Computed values

InSb2O4Cl [P4/mmm] by r²SCAN → magnetic moment per atom 0.0 μ_B/atom